Simulation summary

HfSSe (P3m1), sheet, 1 layer | PBE | hole mass (harmonic mean over directions): 0.204 m_e
Sr₂AlIn₃S₈ (Pm) | PBE+D3(BJ) (remark: doubtful) | hole mass (harmonic mean over directions): 0.972 m_e
CaPbTi₂O₅S (Amm2) | PW91 (remark: doubtful) | hole mass (harmonic mean over directions): 1.186 m_e
BaPbHf2O6 (I4mm) | LDA | hole mass (harmonic mean over directions): 1.004 m_e | highest zone-centre vibration of the computed cell: 845.8 cm⁻¹
Ga₅P₂As₂Sb (Cm) | PBEsol | hole mass (harmonic mean over directions): 0.103 m_e
ZrNCl (R3̄m), isolated sheet, 2 layers | vdW-DF-cx | hole mass (harmonic mean over directions): 1.490 m_e
NaYSeS (Cm) | PBEsol | hole mass (harmonic mean over directions): 0.500 m_e | shear modulus (Hill average): 28.79 GPa | Young's modulus (Hill average): 70.98 GPa | highest zone-centre vibration of the computed cell: 255.2 cm⁻¹ | energy of mixing from NaYS2 and NaYSe2 in the R-3m structure: 5.172 meV/atom | Poisson's ratio (Hill average): 0.233
Ga₅P₃As₂ (R3m) | r2SCAN+D4 | hole mass (harmonic mean over directions): 0.172 m_e
2H-SnS₂ (P3̄m1), isolated sheet, 3 layers | LDA | hole mass (harmonic mean over directions): 1.951 m_e
Cs₃As₂I₉ (P3̄m1) | PBE (remark: doubtful) | hole mass (harmonic mean over directions): 1.011 m_e
GeCrTe₃ (R3̄), isolated sheet, 1 layer | r2SCAN+rVV10 | hole mass (harmonic mean over directions): 0.213 m_e | largest spin moment on one atom: 3.316 μB
ZnTe | PBE+D3 | hole mass (harmonic mean over directions): 0.193 m_e; vs measured: hole mass 0.6 m_e (zinc blende, single value)
Cd₃Ga₂SnO₈ (Cm) | PBE (remark: doubtful) | hole mass (harmonic mean over directions): 1.526 m_e
W₂MoS₃Se₃ (Cm) | LDA | hole mass (harmonic mean over directions): 0.723 m_e
Cd3ZnTe3Se (R3m) | PBE+D3(BJ) | hole mass (harmonic mean over directions): 0.181 m_e
BiSbP₂O₈ (Pm) | LDA | hole mass (harmonic mean over directions): 0.826 m_e
GeBiSbSe₄ (R3m) | r2SCAN+rVV10 (remark: doubtful: the gap is so narrow that the bands may be inverted) | hole mass (harmonic mean over directions): 0.223 m_e
Mg2SiGeO6 (Cm) | PBEsol | hole mass (harmonic mean over directions): 2.696 m_e | shear modulus (Hill average): 75.47 GPa | Young's modulus (Hill average): 189.4 GPa | highest zone-centre vibration of the computed cell: 989.6 cm⁻¹ | energy of mixing from MgGeO3 and MgSiO3 in the C2/m structure: 10.62 meV/atom | Poisson's ratio (Hill average): 0.255
NaLaZn2Cd2P4 (Pm) | LDA | hole mass (harmonic mean over directions): 0.225 m_e
YAl₂InN₄ (Cmmm) | PW91 (remark: doubtful) | hole mass (harmonic mean over directions): 0.622 m_e
GaAl₄As₅ (Imm2) | PBEsol | hole mass (harmonic mean over directions): 0.202 m_e | shear modulus (Hill average): 40.11 GPa | Young's modulus (Hill average): 101.4 GPa
Sb₂Te₃ (R3̄m), isolated sheet, 1 layer | LDA | hole mass (harmonic mean over directions): 0.194 m_e
CuGaPCl (R3m) | RPBE | hole mass (harmonic mean over directions): 0.393 m_e
YInSc₄AlN₇ (Imm2) | revPBE | hole mass (harmonic mean over directions): 0.426 m_e